Calculated properties

With DFT-r2SCAN, we obtain for Sc3SbTe2 in C2/m (C2/m order) a formation energy per atom of -1.26 eV per atom. With PET-OMat-S (machine-learned potential), we obtain for MoMnPt4Al2 in P4mm a formation energy per atom of -0.55 eV per atom. Calculations on MgRh4Ga3 in Cmmm with vdW-DF2 (remark: doubtful: it includes the strain energy of another functional's geometry) yield a formation energy per atom of -0.49 eV per atom. With vdW-DF-cx, we obtain for BaWAs3 in C2/m (remark: doubtful: it includes the strain energy of another functional's geometry) a formation energy per atom of -0.21 eV per atom. Calculations on magnesium orthogermanate in Cmc21, #36 with DFT (LDA) (remark: doubtful: it includes the strain energy of another functional's geometry) yield a formation energy per atom of -2.60 eV per atom. Calculations on V3RhGaTe8 in R3m, #160 with SevenNet-0 (machine-learned potential) yield a formation energy per atom of -0.38 eV per atom. With DFT-r2SCAN, we obtain for Al3BP3Sb in Amm2 a formation energy per atom of -0.40 eV per atom. With DFT-HSE06, we obtain for Cd3Pb3Se2Te4 in Cm, #8 a formation energy per atom of -0.49 eV per atom.